Within PBE+D3(BJ), monoclinic NbAlP2Cl2 (P2/m) is found to have an average DOS within approximately ±0.2 eV of the Fermi level of 0.432 states/eV per atom.

WGe2 (I4/mmm) was studied in DFT (PBEsol), where its average DOS within approximately ±0.2 eV of the Fermi level equals 0.281 states/eV per atom and its ⟨vF⟩ equals 4.671 10⁵ m/s.